Calculated properties

When H_i-H_i in 3C-silicon carbide in F-43m (3C, q = 0, Cs symmetry) is calculated with r2SCAN meta-GGA, the hydrogen–carbon bond distance in the defect center is 1.080 Å, the d_min(H–Si) at the defect is 1.470 Å and the total spin magnetic moment is 0 μ_B.